First-principles data

crystal, symmetry, case, functional, remark, defect formation energy [eV]
RuCoAl2, Pmm2, "neutral missing Ru atom (V_{Ru}) (next to 8 Al), 24-atom cell, chemical potentials of the pure elements", r²SCAN, -, 1.61
PdAl3, Pnma, "neutral Pd vacancy, 32-atom cell, Pd-rich", HSE06, doubtful: it includes the strain energy of another functional's geometry, 3.01
Ba3Fe2SnO9, P4/mmm, "neutral missing Ba atom (V_{Ba}) (site 1 of 2), 30-atom cell, chemical potentials of the pure elements", r2SCAN-L, doubtful: it includes the strain energy of another functional's geometry, 8.29
CuBi3O6, P2/m, "neutral missing Cu atom (V_{Cu}), 40-atom cell, chemical potentials of the pure elements", MS0, doubtful: it includes the strain energy of another functional's geometry, 3.14